{"formula": "BaSr3Zr4O12", "sg": "Amm2", "xc": "r²SCAN", "volume [Å^3/atom]": 14}
{"formula": "BCNi2", "sg": "P21/m", "xc": "GGA-PBEsol", "volume [Å^3/atom]": 8}
{"formula": "AlNbW6", "sg": "P4/mmm", "xc": "GGA-PBEsol", "volume [Å^3/atom]": 16}
{"formula": "Ga4Pd", "sg": "Ccce", "xc": "MACE-MPA-0 (machine-learned potential)", "volume [Å^3/atom]": 18}